trigonal Al$_{2}$Nb$_{4}$CN (P-3m1), bismuth-for-niobium substitution (next to 3 C), 1-in-16 replacement by DFT-LDA (remark: doubtful: it includes the strain energy of another functional's geometry) -> substitution energy 5.55 eV
CsCl-type CsH (Pm-3m), (110) surface, 7.9 Å film by HSE -> calculated smallest direct gap 3.419 eV; vs measured: CsH (Fm-3m): band gap = 4.4 eV (at zero pressure)
monoclinic P$_{2}$Se (P2$_{1}$/m), sulfur-for-phosphorus substitution (next to 3 P), 1-in-16 replacement by HSE06+D3(BJ) -> calculated gap between filled and empty levels 0.000 eV
hexagonal ordered In$_{0.5}$Ga$_{0.5}$Se (P-6m2), tin-for-gallium substitution (next to 1 In and 3 Se), 1-in-12 replacement by rVV10 -> substitution energy 0.95 eV
tetragonal In$_{2}$AuNi$_{2}$(101) (P4/mbm), slab thickness = 12.0 Å by BEEF-vdW (remark: doubtful: it includes the strain energy of another functional's geometry) -> surface energy 1.05 J/m2
trigonal YIr$_{2}$O$_{6}$ (P-31m) by r²SCAN -> lattice constant a 5.204 Å, lattice constant c 4.781 Å, density 8.430 g/cm³, mean distance to the nearest neighbour 2.015 Å, mean distance from Y to its 6 nearest neighbours 2.291 Å
orthorhombic V$_{5}$Si(010) (Cmmm), slab thickness = 12.2 Å by optB88-vdW -> density of states within about 0.2 eV of the Fermi level 1.244 states/eV per atom
Sn$_{6}$Pd$_{4}$La, (001)-cut slab, film thickness ~10 Å, plane indexed on the ordered lattice, Ge replacing the outermost Sn atoms by HSE -> calculated band gap 0.00 eV
rhombohedral Bi$_{2}$PbS$_{4}$ (R-3m), neutral native bismuth interstitial, periodic cell with 28 atoms by r²SCAN -> calculated widest gap near the Fermi level 0.213 eV, calculated gap between filled and empty levels 0.000 eV
tetragonal OsK$_{2}$RbO$_{4}$ (I-4m2) by MACE-MPA-0+D3(BJ) (machine-learned potential) -> lowest optical phonon at the zone centre (negative if imaginary) 70.31 cm⁻¹
tetragonal AuMgSr$_{2}$ (P4/mmm) by GGA-PBEsol -> bulk modulus 29 GPa
Cu$_{2}$AgRu, (11-20)-cut slab, ca. 8 Å thick, outermost silver exchanged for magnesium by DFT-LDA -> density of states within about 0.2 eV of the Fermi level 0.805 states/eV per atom, spin polarisation near the Fermi level 0.79 %, largest spin moment on one atom 0.145 μB
Nb4SnSe8 (F-43m), (001) surface, 5.3 Å film by TASK -> work function 4.76 eV
orthorhombic Al$_{5}$Ru$_{6}$W(010) (Cmmm), slab thickness = 6.3 Å by r2SCAN+SOC -> work function 4.69 eV
tetragonal SnMgCs$_{2}$Te$_{4}$ (I-42m), rubidium-for-cesium substitution, 1-in-8 replacement by SevenNet-0 (machine-learned potential) -> substitution energy 0.10 eV
CdSnSCl2 (Cmcm), Se-for-Cl substitution (SeCl), 1 of 12 replaced by r2SCAN0 -> calculated widest gap near the Fermi level 2.719 eV, net spin moment of the cell 1 μB, largest spin moment on one atom 0.251 μB; vs measured: undoped CdSnSCl2 (orthorhombic): band gap = 2.87 eV